Ti-Mo-Al compound TiMoAl4 in No. 119; HSE06; electronic DOS in a window of about ±0.4 eV centered on the Fermi energy 0.350 states/eV per atom
barium calcium chromium oxide (Ba2CaCr2O6) in No. 139, neutral missing chromium atom (v_{Cr}), cell size N_atoms = 44; r2SCAN; calculated widest gap in the density of states around E_F 0.711 eV; calculated gap between the highest occupied and lowest unoccupied levels 0.000 eV
Ti-Co-Cu compound TiCoCu in No. 129; PBEsol+DMFT; largest paramagnetic-state d-shell local moment at long times 0.364 Bohr magnetons; maximum instantaneous local moment of a d shell 1.616 Bohr magnetons
Sr-Mg-La compound SrMg3La2 in No. 123, (110) surface plane, 11.3 Å thin film; r2SCAN; surface formation energy 0.7 J/m^2
V-Mo compound V7Mo2 in No. 12, (100) surface plane, 13.5 Å thin film; HISS; work function φ 3.6 eV
Ca2Au3Sn2 in C2/m, neutral Ca vacancy (next to 6 Au, 2 Ca and 6 Sn), 42-atom cell; WC; electronic DOS in a window of about ±0.4 eV centered on the Fermi energy 0.352 states/eV per atom
Ca2Pt2In3Sn in Cm; mBEEF; electronic DOS in a window of about ±0.4 eV centered on the Fermi energy 0.346 states/eV per atom
CsRb3TeSSe4 in Cm; MACE-MPA-0 (machine-learned potential); bulk elastic modulus 13 GPa
orthorhombic Cu2GeSe3 in Imm2, S substituting for Se (next to 3 Cu and 1 Ge), 1 in 15; r2SCAN; substitution energy -0.3 eV
scandium titanium arsenide (Sc4TiAs5), (100) film, ~8 Å thick ({310} of the parent cubic lattice), outermost Sc replaced by Hf; PBEsol; work function φ 4.1 eV
Ag2SnTe3 in Fdd2, Bi substituting for Te (site 1 of 3), 1 in 12; r2SCAN+D3(BJ); substitution energy 0.7 eV
hafnium tantalum niobium nitride (HfTa2NbN4) in No. 156, neutral hafnium antisite on the niobium site (Hf_{Nb}), cell size N_atoms = 32; MS-PBEl; electronic DOS in a window of about ±0.4 eV centered on the Fermi energy 0.230 states/eV per atom
barium lanthanum tantalum oxide (Ba2LaTaO6) in No. 148, calcium substituting for tantalum (Ca_{Ta}), 1 of 4 replaced; MS1 (remark: doubtful: it includes the strain energy of another functional's geometry); substitution energy 7.9 eV
Nb-V-Mo compound Nb2VMo in No. 216, neutral missing vanadium atom (Va_{V}), cell size N_atoms = 32; HSE06; electronic DOS in a window of about ±0.4 eV centered on the Fermi energy 0.886 states/eV per atom
LaNiAgSi2 in P4/nmm, (100) surface, 4.2 Å film; PBEsol (remark: doubtful); electronic DOS in a window of about ±0.2 eV centered on the Fermi energy 0.502 states/eV per atom
Mg-La compound Mg3La4 in No. 65, aluminum substituting for magnesium (Al_{Mg}), 1 of 12 replaced; mBEEF (remark: doubtful: it includes the strain energy of another functional's geometry); substitution energy -0.7 eV
Zr-Pd-Al compound Zr2PdAl2 in No. 127; SevenNet-l3i5 (machine-learned potential) (remark: doubtful: the cell is unstable against strain in DFT); bulk elastic modulus 106 GPa
Co-Ni compound Co3Ni in No. 59, (100) surface plane, 7.9 Å thin film; r2SCAN; work function φ 4.9 eV
platinum aluminum germanide (PtAl4Ge) in No. 123, (101) surface plane, 6.9 Å thin film; MS1; electronic DOS in a window of about ±0.2 eV centered on the Fermi energy 0.226 states/eV per atom
Nb12Pd3In in Pmmm, neutral Nb vacancy (site 1 of 5), 32-atom cell, from the pure elements; r2SCAN+SOC (remark: doubtful: it includes the strain energy of another functional's geometry); defect formation enthalpy ΔH_f 2.6 eV
hexagonal vanadium diboride, tantalum substituting for vanadium (Ta_{V}), 1 of 8 replaced; r2SCAN; substitution energy 0.5 eV
lead iron bismuth oxide (Pb2FeBiO6) in No. 12, (010) surface plane, 8.5 Å thin film; r2SCAN (remark: not the ground state); surface formation energy 0.6 J/m^2
Ga4Al4N7As in No. 8, mercury substituting for aluminum (Hg_{Al}) (site 3 of 4), with 12.5% mercury; PBEsol; electronic DOS in a window of about ±0.4 eV centered on the Fermi energy 0.032 states/eV per atom
Ti-In compound Ti3In2, (10-11) film, ~8 Å thick ({411} of the parent cubic lattice), outermost In replaced by Tl; PBEsol; electronic DOS in a window of about ±0.2 eV centered on the Fermi energy 1.289 states/eV per atom; spin polarization near the Fermi level -15.69 %; largest single-site spin moment (m_max) 0.835 Bohr magnetons